Within DFT (r2SCAN), NiAs-type CuSn is found to have a real dielectric function ε_1(633 nm) of -31 and an Im(ε) at 633 nm of 31. Within DFT (r2SCAN), hexagonal Ca4Mg3H14 (calcium magnesium hydride) (No. 189) is found to have a shear modulus of elasticity of 35.0 GPa, a modulus of elasticity of 85.1 GPa, a Poisson ratio of 0.22, a ρ of 1.79 g/cm^3, a bulk modulus under hydrostatic loading of 50.1 GPa and an elastic anisotropy index Aᵁ of 0.11. orthorhombic Sr-In-Sn compound Sr3In6Sn5 (No. 59) was studied in DFT (r2SCAN), where its N(E_F) including spin-orbit coupling equals 0.35 per eV per atom. Within DFT (r2SCAN), half-Heusler FeTiTe is found to have an E(VB) − E(VB−1) of 0.00 eV.